## NdCo4B in P6/mmm
r2SCAN meta-GGA results
400–700 nm absorption cross section per volume of a sphere in water in the small-particle limit: 14 μm²/μm³
700–1350 nm absorption cross section per volume of a sphere in water in the small-particle limit: 4.3 μm²/μm³

## ScFe6Sn6 in P6/mmm
r2SCAN meta-GGA results
shear elastic modulus: 65.3 GPa
Young's modulus: 163 GPa
Poisson's ratio σ: 0.25
volumetric mass density: 8.16 g/cm3
bulk modulus of elasticity: 107 GPa
universal elastic anisotropy index: 0.34

## Ba7Ga4As9 in Pmmn
r2SCAN+rVV10 results
occupied As 4s band centre relative to EF: -10.03 eV
As 4p PDOS per atom integrated over occupied states: 4.3
occupied As 4p band centre relative to EF: -1.89 eV

## La5SbTe4 in I4/mmm
r2SCAN+rVV10 results
unscreened Drude plasma energy: 4.33 eV
smallest eigenvalue of the unscreened plasma frequency tensor: 4.01 eV
position of the lowest plasmon resonance: 10.63 eV
αs (opaque sample): 58 %
luminous transmittance T_lum for a 10 nm thin film: 64 %
energy width ΔE of the hyperbolic window: 0.00 eV

## YInPo2 in R-3m
r2SCAN+rVV10 results
Po 6p PDOS per atom integrated over occupied states: 4.5
occupied Po 6p band centre relative to EF: -3.42 eV

## double perovskite Gd2ZnTiO6, Gd-155 Mossbauer data
r2SCAN meta-GGA results
δ(Gd) relative to the SmPd3 source: 0.54 mm/s
quadrupolar coupling constant at the Gd nucleus: -6.47 mm/s
electric field gradient Vzz at Gd: -14.7 ×10²¹ V/m²
EFG asymmetry parameter η at the Gd site: 0.36

## C7H4Ag2O6S in C2/c
HSE06 hybrid DFT results
computed VBM–CBM gap: 3.97 eV

## LiTlZnS2 in I-4m2
HSE06 hybrid DFT results
computed smallest direct band-gap energy Eg,dir: 2.57 eV
bandgap calculated with spin–orbit coupling (SOC): 2.31 eV
computed smallest direct gap including spin–orbit coupling (SOC): 2.45 eV

## K3YPu2S6 in C2/m
r2SCAN+rVV10 results
K 3p PDOS per atom integrated over occupied states: 6.0
occupied K 3p band centre relative to the VBM: -14.07 eV
Y 4d PDOS per atom integrated over occupied states: 1.7
Pu 6d PDOS per atom integrated over occupied states: 2.0
Pu 5f PDOS per atom integrated over occupied states: 5.3
occupied Pu 5f band centre relative to the VBM: -0.60 eV

## C17H12ClN3O5 in P-1
r2SCAN+rVV10 results
H–O nearest-neighbor distance: 0.97 Å
H–N nearest-neighbor distance: 1.02 Å
C–H nearest-neighbor distance: 1.08 Å
C–N nearest-neighbor distance: 1.16 Å
O–N nearest-neighbor distance: 1.22 Å
C–O nearest-neighbor distance: 1.23 Å

## NiGa2S4 (nickel thiogallate) in C2
r2SCAN meta-GGA results
cell volume per atom: 20.5 Å³ per atom

## ZnNiTe3O8 in C2
r2SCAN+U shifted to the HSE06 gap results
real part of the refractive index at 589 nm with the electric field 33° off the a axis: 2.04
index of refraction for b-polarized light (589 nm): 2.06
589 nm refractive index for polarization 25° off the c-axis: 2.19